Calculations on the reaction O-H* + AlMe3 → O-AlMe2* + CH4 (AlMe3 = trimethylaluminium) on methylated amorphous SiO2 (a model of SiOCH), with 2.8 Si-CH3 and 1.4 OH per nm² (1.45 nm² cell) with rev-vdW-DF2//r2SCAN+rVV10 (remark: not checked against measurements; one patch of a glass that a learned potential made; the slab may have a lower form) yield a reaction energy (from the separated reactants to the adsorbed products) of -2.18 eV, a reaction energy (from the separated reactants to the separated products) of -2.06 eV and a desorption energy of the gaseous product of 0.13 eV.